Calculated properties

Within PBEsol on HSE06 geometries, an yttrium-on-aluminum substitution paired with a vacancy on the nitrogen sublattice (Y_Al–V_N) in w-aluminum nitride (charge +2, spin 1/2, about Cs symmetry, nucleus: Al with 4 N at 1.82 to 2.22 Å, 3.82 Å from the atom with the most spin) (remark: the isotropic part lacks core polarization) is found to have an isotropic hyperfine parameter a for ²⁷Al of -3.07 MHz and a ²⁷Al dipolar hyperfine coupling b (A∥ = a_iso + 2b) of 1.81 MHz.
Within r2SCAN+rVV10, a loss peak (mostly the O-H stretch of weakly hydrogen-bonded OH bonded to Si) in the infrared difference spectrum (after less before, reacting groups only, field normal to the surface, 20 cm-1 line width) of the step O-SiMe3* + MoO2Cl2 → O-MoO2Cl* + SiMe3Cl (earlier: SiMe3(NMe2) binds at O-H and loses NMe2 as HNMe2) on OH-terminated α-cristobalite SiO₂(101) with 4.9 single Si-OH groups per nm² (slab model with a cell area of 1.6 nm²) (remark: such values missed their lab check in r2SCAN+rVV10; the product may have lower forms) is found to have a harmonic frequency ω of 3696 cm-1.
Within rev-vdW-DF2, the reaction Co(Me-amd)2* + H* → Co(Me-amd)* + HMe-amd* on Si-terminated CoSi2(111) precovered with 8.1 H per nm² (1.49 nm² cell, HMe-amd: N,N'-dimethylacetamidine, Me-amd: N,N'-dimethylacetamidinate) (remark: the layer has a lower arrangement that the search missed) is found to have a r(Co···N) of the scissile bond in the transition structure of 2.12 angstrom, a N···H distance in the TS geometry (bond making) of 1.33 angstrom, a magnitude of the imaginary vibrational wavenumber at the saddle point, slab kept rigid of 988 cm-1, a net QTAIM charge on the adsorbate in the transition state of -0.92 e and a ZPE correction to the forward barrier of -0.07 eV.
Within HSE06, an iron-on-tin substitution (Fe_Sn) in rutile tin dioxide (total magnetization (μB): 4 for q = 0, 5 for q = -1) is found to have a (0/-) thermodynamic transition level above the valence band edge of 0.93 eV and a (0/-) thermodynamic transition level below the conduction band edge of 1.93 eV.
An N atom (bonded to 3 Si at 1.72 to 1.91 Å; 1.9 Å from the defect's centre; 5.0 Å into the amorphous Si3N4 from the other interface) at a Si dangling bond (backed by three N) (charge -1; 6.9 Å into the amorphous Si3N4 from the interface) in a stack of SiO₂-on-Si₃N₄ structure was studied in HSE06 ΔSCF (remark: atoms' shifts narrowly missed their lab check; one small model of the interface), where its N 1s BE shift vs. the same atom without the defect equals -1.46 eV.
A vacancy on the boron sublattice paired with an interstitial hydrogen atom (V_B–Hᵢ) in zinc-blende boron nitride (charge -1, spin 1/2, about Cs symmetry, nucleus: N with 4 B at 1.56 to 1.58 Å, 2.43 Å from the atom with the most spin, mean of 2 alike) was studied in DD-PBE0 on HSE06 geometries, where its ¹⁴N isotropic hyperfine coupling constant equals 7.73 MHz, its ¹⁴N dipolar HFCC A_dip (A∥ = A_iso + 2A_dip) equals 2.80 MHz, its e²Qq/h (¹⁴N) equals 0.21 MHz and its site spin magnetisation (Voronoi-cell integration) equals 0.043 electrons.
Within r²SCAN, an O atom (neighbours Ga at 1.82 Å (which has 3 O), Ga at 1.89 Å (4 O), Zn at 2.00 Å (3 O); 2.74 Å from the defect) with the most spin in its sphere at an O vacancy with one H 4.2 Å away (charge 0; as H on metal; the missing O was bonded to 2 In and 1 Ga; the metals nearest to the vacant site are Ga at 1.9 Å, Zn at 1.9 Å, Zn at 2.3 Å, In at 3.1 Å and Ga at 3.8 Å) in amorphous phase of In-Ga-Zn-O with 1:3:2 cation stoichiometry (remark: a learned potential made the glass; this form is never the stable one in HSE06) is found to have a s-orbital spin population in the atom's PAW sphere of 0.008 electrons and an on-site p spin magnetisation within the PAW radius of 0.103 electrons.
A zirconium-on-lanthanum substitution (Zr_La) in A-type lanthana (charge -1, atom: O with 1 Zr at 2.13 Å and 4 La at 2.74 to 2.75 Å, 2.1 Å from the defect) was studied in PBEsol ΔSCF on r2SCAN geometries (remark: such values missed their lab check), where its O 1s core-level shift relative to the same site in the perfect crystal equals 0.33 eV and its O 1s BE shift referenced to the mean over O sites in the pristine host equals 0.07 eV.
Within B3LYP-D4/C-PCM, the third intermediate in the aqueous cleavage of the Si-N bond of Si(NHSiH3)2(OH)-NHSiH3 (a cluster model of silicon nitride) by HF with HCl (3 further explicit waters, etchant at 1 mol/L, its parts already together, associative path; at this point: adduct) is found to have a silicon–nitrogen separation along the bond to the leaving group of 1.856 angstrom, a Si–F distance to the incoming group of 1.717 angstrom and an angle of the new bond relative to the bond to the leaving group of 89 degrees.
A silver-on-zirconium substitution (Ag_Zr) in monoclinic zirconium dioxide [P2₁/c] (total magnetization (μB): 0 for q = -1, 1 for q = -2) was studied in DD-r2SCAN (remark: such values missed their lab check), where its relaxation energy in charge state -1, from the equilibrium geometry of charge state -2 equals 1.18 eV, its Huang–Rhys factor on the q = -1 potential energy surface, starting from the q = -2 structure equals 32, its effective harmonic phonon energy of the q = -1 potential energy curve in the -1/-2 configuration coordinate diagram equals 31 meV, its relaxation energy in charge state -2, from the equilibrium geometry of charge state -1 equals 1.26 eV, its Huang–Rhys factor on the q = -2 potential energy surface, starting from the q = -1 structure equals 38 and its effective harmonic phonon energy of the q = -2 potential energy curve in the -1/-2 configuration coordinate diagram equals 28 meV.
Within RPBE, the O₂ adsorption complex on clean Cu(110) (coverage 0.93 per nm², reacted: split into 2 × O (on Cu), 1 O-O bond opened) (remark: the same calculation in r2SCAN+rVV10 missed its lab check; other products may be lower) is found to have a reactive chemisorption energy, gas-phase reference (negative = exothermic) of -2.80 eV.
Fe on Ga's site in luzonite Ga3AlAs4 [P-43m] (an ordered alloy) was studied in r²SCAN, where its net atomic charge of Fe from Bader analysis, defect charge state 0 equals 0.86 e and its net atomic charge of Fe from Bader analysis, defect charge state -1 equals 0.74 e.